Tl2Ba5Mn5(SO4)12 (P2) by r²SCAN+U (remark: the magnetic order is undecided) => largest atomic moment 4.31 μB
CaCo4B (P6/mmm) by r2SCAN => largest atomic moment 2.09 μB, magnetisation 0.00 T, size of the spin polarisation at Fermi level 0.00 %, lead of parallel spins over the best other order -18 meV per magnetic atom
KCu2O2 (I4_1/amd) by r2SCAN => largest atomic moment 0.30 μB, magnetisation 0.14 T, size of the spin polarisation at Fermi level 100 %, lead of parallel spins over the best other order 9 meV per magnetic atom
Mg2NiW2TeO12 (P2/c) by HSE06 => largest atomic moment 1.73 μB, magnetisation 0.00 T, lead of parallel spins over the best other order -2 meV per magnetic atom
Co5Ge (P4/mmm) by r2SCAN => largest atomic moment 2.00 μB, magnetisation 1.46 T, size of the spin polarisation at Fermi level 48 %, lead of parallel spins over the best other order 20 meV per magnetic atom
Mg32V7MoO40 (P4/m) by r²SCAN+U (remark: the magnetic order is undecided) => largest atomic moment 2.21 μB, magnetisation 0.02 T, lead of parallel spins over the best other order -37 meV per magnetic atom
LiNd3CuHf(SO4)4(TeO3)4 (P1) by r²SCAN+U (remark: 4f moments left out; the magnetic order is undecided) => largest atomic moment 0.73 μB, magnetisation 0.02 T, lead of parallel spins over the best other order 0.0 meV per magnetic atom
MnSc2O4 (Fd-3m) by r²SCAN+U => largest atomic moment 4.12 μB, magnetisation 0.00 T, lead of parallel spins over the best other order -6 meV per magnetic atom
La2NiGaO6 (P2_1/c) by r²SCAN+U => largest atomic moment 1.09 μB, magnetisation 0.10 T, lead of parallel spins over the best other order 15 meV per magnetic atom
La8Ni3CoO16 (P2/m) by r²SCAN+U (remark: the magnetic order is undecided) => largest atomic moment 2.47 μB, magnetisation 0.03 T, lead of parallel spins over the best other order -111 meV per magnetic atom
Nb4Fe6AlSi (P-3m1) by r2SCAN => largest atomic moment 2.29 μB, magnetisation 0.00 T, size of the spin polarisation at Fermi level 0.00 %, lead of parallel spins over the best other order -23 meV per magnetic atom
Co24Ni5 (I-43m) by r2SCAN => largest atomic moment 1.97 μB, magnetisation 1.74 T, size of the spin polarisation at Fermi level 76 %, lead of parallel spins over the best other order 182 meV per magnetic atom
RuOF2 (Cmmm) by r2SCAN => largest atomic moment 0.58 μB, magnetisation 0.00 T, lead of parallel spins over the best other order -70 meV per magnetic atom
Nb10Co2Pt3 (Pmn21) by r2SCAN => largest atomic moment 1.53 μB, magnetisation 0.01 T, size of the spin polarisation at Fermi level 6 %, lead of parallel spins over the best other order -11 meV per magnetic atom
Co6Zn2N (Fm-3m) by r2SCAN (remark: the magnetic order is undecided) => largest atomic moment 1.51 μB, magnetisation 0.00 T, size of the spin polarisation at Fermi level 0.00 %, lead of parallel spins over the best other order -1 meV per magnetic atom
Ba16SrV7I48 (P-1) by r²SCAN+U+rVV10 (remark: the magnetic order is undecided) => largest atomic moment 2.69 μB, magnetisation 0.09 T, lead of parallel spins over the best other order 0.0 meV per magnetic atom